r2SCAN+rVV10 predicts that an antiparallel bilayer of SnS2 on GaS with its upper layer shifted 5/6 of the cell's long diagonal from AbbA AcB stacking (sites lettered from the bottom, anions in capitals, strained to a common lattice, AbbA BaC is at 1/3) (remark: not checked against measurements) has an E − E(AbbA BaC) of 42.96 meV per unit cell, a van der Waals gap (distance between facing atomic planes) of 3.510 Å and an electrostatic potential of the top vacuum region relative to the bottom one of -13.9 mV.
HSE06 gives O migration by the vacancy mechanism in 4H-SiC (P63mc) (path: the lowest for long-range travel within one plane, on C's site, paired with a vacancy of C, charge 0) (remark: a rival form or path lies close; not checked against measurements) an activation volume for migration (positive when the barrier increases with pressure) of 2.3 Å3, a strain derivative of the migration barrier for biaxial strain in the (001) plane (tensile positive) of -124 meV/%, a lowest (signed) strain coefficient of the migration energy among orientations, under uniaxial tension along [100] of -163 meV/% and a max. dE_m/dε over orientations (uniaxial stress ∥ [100], tensile ε > 0) of 19 meV/%.
RPBE//r2SCAN+rVV10 predicts that the reaction CH3* + H* → CH4(g) (recombinative desorption) at two neighbouring top atoms (Ga-CH3 and Ga-H) on otherwise hydrogen-covered GaN (0001) face with a single Si atom incorporated at the closest equivalent outermost-layer site not directly bonded to the reaction center (H coverage of 3/4 monolayer, surface supercell of 1.05 nm²) (remark: not checked against measurements; includes a rearrangement after desorption; its electronic state is in doubt) has a desorption energy E_des (gaseous product) of -0.55 eV.
r²SCAN gives Al on Ga's site next to Si on Ga's site in InGaZnO4 (P2/m) (Ga and Zn ordered in rows, charge +1, C1 but nearly Cs symmetry, local vibrational mode: the 2nd highest of 6) (remark: its lab check passed, but had no case like this) a ²⁸Si→³⁰Si isotope shift of the harmonic frequency for the defect's Si atom of -12.4 cm⁻¹.